First-principles data

Q: What does r²SCAN shifted to the HSE06 gap give for Sr2TiO3F2 (P4/nmm, #129)?
A: The onset of direct absorption at 1 per μm is 4.71 eV, the calculated onset above band gap is 0.75 eV, the onset of direct absorption at 10 per μm is 4.76 eV, the direct absorption at 589 nm is 0.00 per μm and the efficiency of an ideal solar cell 0.5 μm thick by direct absorption is 0.0 %.

Task: estimate the r²SCAN shifted to the HSE06 gap result for Li4BiGaO6 (C2, #5).
Answer: onset of direct absorption at 1 per μm 3.94 eV, calculated onset above band gap 0.18 eV, onset of direct absorption at 10 per μm 4.31 eV, direct absorption at 589 nm 0.00 per μm and efficiency of an ideal solar cell 0.5 μm thick by direct absorption 0.1 %

Q: What does r²SCAN shifted to the HSE06 gap give for Ba6La2Al4O15 (P2/c)?
A: The onset of direct absorption at 1 per μm is 6.01 eV, the calculated onset above band gap is 0.33 eV, the onset of direct absorption at 10 per μm is 6.39 eV, the direct absorption at 589 nm is 0.00 per μm and the efficiency of an ideal solar cell 0.5 μm thick by direct absorption is 0.0 %.

Task: estimate the r²SCAN shifted to the HSE06 gap result for Na6TeO6 (R-3, #148).
Answer: onset of direct absorption at 1 per μm 4.23 eV, calculated onset above band gap 0.54 eV, onset of direct absorption at 10 per μm 4.76 eV, direct absorption at 589 nm 0.00 per μm and efficiency of an ideal solar cell 0.5 μm thick by direct absorption 0.0 %

Task: estimate the r²SCAN shifted to the HSE06 gap result for scheelite SmVO4 (remark: 4f levels left out).
Answer: onset of direct absorption at 1 per μm 4.64 eV, calculated onset above band gap 0.14 eV, onset of direct absorption at 10 per μm 4.86 eV, direct absorption at 589 nm 0.00 per μm and efficiency of an ideal solar cell 0.5 μm thick by direct absorption 0.0 %

Task: estimate the r²SCAN shifted to the HSE06 gap result for LiBiAs2O7 (C2, #5).
Answer: onset of direct absorption at 1 per μm 4.58 eV, calculated onset above band gap 0.14 eV, onset of direct absorption at 10 per μm 4.89 eV, direct absorption at 589 nm 0.00 per μm and efficiency of an ideal solar cell 0.5 μm thick by direct absorption 0.0 %

Task: estimate the r²SCAN+rVV10 shifted to the HSE06 gap result for C18H42O2OsP2 (P-1, #2).
Answer: onset of direct absorption at 1 per μm 4.32 eV, calculated onset above band gap 0.68 eV, onset of direct absorption at 10 per μm 4.35 eV, direct absorption at 589 nm 0.00 per μm and efficiency of an ideal solar cell 0.5 μm thick by direct absorption 0.0 %

Task: estimate the r²SCAN shifted to the HSE06 gap result for Pb2TiGeO6 (P4mm, #99).
Answer: onset of direct absorption at 1 per μm 3.15 eV, calculated onset above band gap 0.06 eV, onset of direct absorption at 10 per μm 4.02 eV, direct absorption at 589 nm 0.00 per μm and efficiency of an ideal solar cell 0.5 μm thick by direct absorption 2.8 %

Q: What does r²SCAN shifted to the HSE06 gap give for SnTaF7 (P21/m, #11)?
A: The onset of direct absorption at 1 per μm is 5.62 eV, the calculated onset above band gap is 0.05 eV, the onset of direct absorption at 10 per μm is 5.68 eV, the direct absorption at 589 nm is 0.00 per μm and the efficiency of an ideal solar cell 0.5 μm thick by direct absorption is 0.0 %.

Q: What does r²SCAN shifted to the HSE06 gap + SOC give for U3O8(OH)2 (P-1, #2)?
A: The onset of direct absorption at 1 per μm is 3.79 eV, the calculated onset above band gap is 0.12 eV, the onset of direct absorption at 10 per μm is 4.18 eV, the direct absorption at 589 nm is 0.00 per μm and the efficiency of an ideal solar cell 0.5 μm thick by direct absorption is 0.3 %.

Task: estimate the r²SCAN shifted to the HSE06 gap result for Rb4NpO5 (I4).
Answer: onset of direct absorption at 1 per μm 4.57 eV, calculated onset above band gap 0.77 eV, onset of direct absorption at 10 per μm 4.94 eV, direct absorption at 589 nm 0.00 per μm and efficiency of an ideal solar cell 0.5 μm thick by direct absorption 0.0 %

Q: What does r²SCAN+rVV10 shifted to the HSE06 gap give for Cs3AgMg2Cl8 (P-3m1, #164)?
A: The onset of direct absorption at 1 per μm is 6.14 eV, the calculated onset above band gap is 0.92 eV, the onset of direct absorption at 10 per μm is 7.05 eV, the direct absorption at 589 nm is 0.00 per μm and the efficiency of an ideal solar cell 0.5 μm thick by direct absorption is 0.0 %.

Q: What does r²SCAN shifted to the HSE06 gap give for Sr3Cu3(PO4)4 (C2/c, #15)?
A: The onset of direct absorption at 1 per μm is 3.79 eV, the calculated onset above band gap is 0.22 eV, the onset of direct absorption at 10 per μm is 4.37 eV, the direct absorption at 589 nm is 0.00 per μm and the efficiency of an ideal solar cell 0.5 μm thick by direct absorption is 0.2 %.

Task: estimate the r²SCAN+U shifted to the HSE06 gap result for Sr2Cr2F10·H2O (Cmce).
Answer: onset of direct absorption at 1 per μm 6.07 eV, calculated onset above band gap 0.84 eV, onset of direct absorption at 10 per μm 7.81 eV, direct absorption at 589 nm 0.00 per μm and efficiency of an ideal solar cell 0.5 μm thick by direct absorption 0.0 %

Q: What does r²SCAN+rVV10 shifted to the HSE06 gap give for KMgAlCl6 (P-31c)?
A: The onset of direct absorption at 1 per μm is 6.76 eV, the calculated onset above band gap is 0.11 eV, the onset of direct absorption at 10 per μm is 7.16 eV, the direct absorption at 589 nm is 0.00 per μm and the efficiency of an ideal solar cell 0.5 μm thick by direct absorption is 0.0 %.

Q: What does r²SCAN+rVV10 shifted to the HSE06 gap give for Cs2SnBr2F4 (I4/mmm, #139)?
A: The onset of direct absorption at 1 per μm is 5.25 eV, the calculated onset above band gap is 0.40 eV, the onset of direct absorption at 10 per μm is 5.75 eV, the direct absorption at 589 nm is 0.00 per μm and the efficiency of an ideal solar cell 0.5 μm thick by direct absorption is 0.0 %.

Task: estimate the r²SCAN+rVV10 shifted to the HSE06 gap result for C10H10N2NaO4ReS2 (P-1, #2).
Answer: onset of direct absorption at 1 per μm 3.72 eV, calculated onset above band gap 0.06 eV, onset of direct absorption at 10 per μm 4.36 eV, direct absorption at 589 nm 0.00 per μm and efficiency of an ideal solar cell 0.5 μm thick by direct absorption 0.5 %

Q: What does r²SCAN shifted to the HSE06 gap give for Cs2NaFe(CN)6 (P21/c, #14)?
A: The onset of direct absorption at 1 per μm is 3.15 eV, the calculated onset above band gap is 0.08 eV, the onset of direct absorption at 10 per μm is 4.74 eV, the direct absorption at 589 nm is 0.00 per μm and the efficiency of an ideal solar cell 0.5 μm thick by direct absorption is 0.8 %.

Q: What does r²SCAN+rVV10 shifted to the HSE06 gap give for C13H10Br2N2O (P21212, #18)?
A: The onset of direct absorption at 1 per μm is 4.70 eV, the calculated onset above band gap is 0.18 eV, the onset of direct absorption at 10 per μm is 4.74 eV, the direct absorption at 589 nm is 0.00 per μm and the efficiency of an ideal solar cell 0.5 μm thick by direct absorption is 0.0 %.

Q: What does r²SCAN shifted to the HSE06 gap give for NaBa3NbO6 (R-3c, #167)?
A: The onset of direct absorption at 1 per μm is 4.80 eV, the calculated onset above band gap is 0.16 eV, the onset of direct absorption at 10 per μm is 5.13 eV, the direct absorption at 589 nm is 0.00 per μm and the efficiency of an ideal solar cell 0.5 μm thick by direct absorption is 0.0 %.

Task: estimate the r²SCAN shifted to the HSE06 gap result for KLiTmF5 (P21/c, #14) (remark: 4f levels left out).
Answer: onset of direct absorption at 1 per μm 9.64 eV, calculated onset above band gap 0.07 eV, onset of direct absorption at 10 per μm 10.58 eV, direct absorption at 589 nm 0.00 per μm and efficiency of an ideal solar cell 0.5 μm thick by direct absorption 0.0 %

Q: What does r²SCAN+rVV10 shifted to the HSE06 gap give for LiI·2H2O (P-1, #2)?
A: The onset of direct absorption at 1 per μm is 5.05 eV, the calculated onset above band gap is 0.06 eV, the onset of direct absorption at 10 per μm is 5.72 eV, the direct absorption at 589 nm is 0.00 per μm and the efficiency of an ideal solar cell 0.5 μm thick by direct absorption is 0.0 %.

Task: estimate the r²SCAN shifted to the HSE06 gap result for Tm4O4(BO3)Cl (P21/c, #14) (remark: 4f levels left out).
Answer: onset of direct absorption at 1 per μm 6.63 eV, calculated onset above band gap 0.09 eV, onset of direct absorption at 10 per μm 7.16 eV, direct absorption at 589 nm 0.00 per μm and efficiency of an ideal solar cell 0.5 μm thick by direct absorption 0.0 %

Task: estimate the r²SCAN+U shifted to the HSE06 gap result for CaCoF5 (C2/m).
Answer: onset of direct absorption at 1 per μm 4.83 eV, calculated onset above band gap 0.31 eV, onset of direct absorption at 10 per μm 5.48 eV, direct absorption at 589 nm 0.00 per μm and efficiency of an ideal solar cell 0.5 μm thick by direct absorption 0.0 %